DFT results

Crystal	System	Functional	Remark	Franck–Condon (vertical) transition level from charge +2 to +1, above Ev of a-La2O3 [eV]	Franck-Condon shift in the final state of the +2 → +1 charge transition [eV]	Franck–Condon (vertical) transition level from charge +1 to +2, above Ev of a-La2O3 [eV]	Franck-Condon shift in the final state of the +1 → +2 charge transition [eV]	Total mass-weighted displacement, +2/+1 [amu^½ Å]
O-vacancy defect near the interface of an amorphous La2O3 film on amorphous HfO2	0.5 Å into the amorphous HfO2 from interface 1, at a site bonded to 2 Hf + 2 La	HSE06	one site in one model; a lower structure may be missing; this method missed its lab check; includes rebonding	4.78	1.22	2.12	1.45	8.5